1. Co21Ge2B6 (No. 225): r2SCAN shear modulus μ 89 GPa, elastic modulus (E) 236 GPa
2. Sc5AsTe5 (No. 12): r2SCAN+rVV10 ΔEf -1.45 eV atom⁻¹
3. Ni3Se8 (R-3), (10-10) surface: RPBE E_ads(H) from RPBE 0.13 eV, E_ads(O) from RPBE 1.82 eV, DFT-RPBE ΔΔE_ads(H − O) -1.69 eV
4. barium pentatitanate (BaTi5O11) (No. 14): HSE06 calculated direct gap Eg^dir 4.29 eV, calculated energy gap including spin-orbit interaction 4.29 eV
5. Ag3SeF2 (No. 14): r2SCAN+rVV10 ΔEf -0.80 eV atom⁻¹
6. LuCrB4 (Cmmm), (131) surface, no spin: r2SCAN+rVV10 electron work function 4.27 eV
7. KHoO2 (No. 166): r2SCAN E_form of the lowest-energy stoichiometric antisite pair 3.46 eV
8. Rb2CdO2 (Pbcn): r2SCAN shear modulus μ 14 GPa, elastic modulus (E) 38 GPa